{"formula": "PbZrO3", "sg": "Pbam", "case": "interstitial Ag", "xc": "r2SCAN", "remark": "this charge state isn't settled", "distance from the Ag atom to its nearest neighbour, O (charge -3) [Å]": 2.38, "distance from the Ag atom to its nearest neighbour, O (charge -5) [Å]": 2.37}